Na2Lu5Au3O10 [R-3m] by hybrid DFT (HSE06) => calculated least direct gap 3.60 eV
CsTi2Se2 [I4/mmm] by DFT (r2SCAN) => net magnetic moment 0.00 μB/atom
IrHS2 [Pnnm] by DFT (r2SCAN) => volume 13.5 Å³/atom
ScCuIn [P-62m] by DFT (r2SCAN) => calculated band gap 0.00 eV
CrFeB2 [I4_1md] by DFT (r2SCAN) => formation energy -0.33 eV/atom
MnZnSb [R3m] by DFT (r2SCAN) => largest atomic moment 3.87 μB, magnetisation 0.00 T, size of the spin polarisation at Fermi level 0.0 %, lead of parallel spins over the best other order -89 meV per magnetic atom
LiScCuGa [F-43m] by DFT (r2SCAN) => calculated band gap 0.08 eV
ZnTiN2 (zinc titanium nitride) [Pmc2_1] by DFT (r2SCAN) => calculated least direct gap 2.85 eV
Li2ZnSiSe4 [P2_1/c] by HSEsol => calculated band gap 3.24 eV
Li2Pb2CuB4O10 [C2/c] by DFT (r2SCAN) => formation energy -2.13 eV/atom
Cs2Pd [Pnma] by DFT (PBE) => net magnetic moment 0.00 μB/atom
beta-diboron trioxide by G0W0 with the Bethe-Salpeter equation (from r²SCAN) => energy of the lowest direct exciton by G0W0 and the Bethe-Salpeter equation 11.24 eV, calculated binding energy of the exciton that the optical gap counts 1.12 eV
Os4Al5 [I4/mmm] by DFT (r2SCAN) => density 11.76 g/cm³, energy above competing phases 297 meV/atom, cohesive energy 5.83 eV/atom, states at Fermi level 0.40 per eV per atom
KAgCl3 [P21/c] by HSEsol => density 3.30 g/cm³, energy above competing phases -11 meV/atom
CaAs2O6 [P-31m] by DFT (PBE) => density 4.42 g/cm³, energy above competing phases -70 meV/atom, cohesive energy 4.70 eV/atom
ScGe (scandium monogermanide) [Pm-3m] by DFT (PBE) => formation energy -0.54 eV/atom
K8Na2O5 [I4/m], spin polarization neglected by DFT (r2SCAN) => density 2.44 g/cm³, cohesive energy 2.72 eV/atom
CsLiSO4 (lithium caesium sulphate) [F-43m] by DFT (PBEsol) => density 3.30 g/cm³
BaCaP2O6 [P312] by r²SCAN+rVV10 => net magnetic moment 0.00 μB/atom
GdRu2Si2 [I4/mmm] by DFT (r2SCAN) => density 8.25 g/cm³, energy above competing phases -167 meV/atom, cohesive energy 6.13 eV/atom, states at Fermi level 0.46 per eV per atom
CaMg3Se4 [P3m1] by hybrid DFT (HSE06) => calculated band gap 1.78 eV
PbGeF8 [R-3] by hybrid DFT (HSE06) => calculated band gap 4.21 eV
α-strontium carbodiimide [Pnma] by G0W0 with the Bethe-Salpeter equation (from r²SCAN) (remark: estimated for the indirect exciton, with the direct one at 5.31 eV) => calculated optical gap by G0W0 and the Bethe-Salpeter equation 4.69 eV
Rb2Pd3S4 [Fmmm] by DFT (PBE) => formation energy -0.75 eV/atom
HfWO5 [P4/nmm] by hybrid DFT (HSE06) => formation energy -2.69 eV/atom
HfZrO4 (hafnium zirconate) [P2_1] by DFT (r2SCAN) => density 8.20 g/cm³, energy above competing phases 19 meV/atom, cohesive energy 7.66 eV/atom
LiRhF6 [R-3] by DFT (r2SCAN) => net magnetic moment 0.00 μB/atom
NiCoF6 [P21/c], element: Ni by r²SCAN+U+V (U and V by linear response) => largest moment of an atom by r2SCAN+U+V 3.16 μB
NaSe (disodium diselenide) [P-62m] by hybrid DFT (HSE06) => volume 26.3 Å³/atom
TlSe-type thallium indium selenide by r²SCAN+rVV10 => net magnetic moment 0.00 μB/atom
LiMnWCl6 [P312] by DFT (r2SCAN) => calculated band gap 2.25 eV
TlTaF6 [Fm-3m] by r²SCAN0 => formation energy -3.26 eV/atom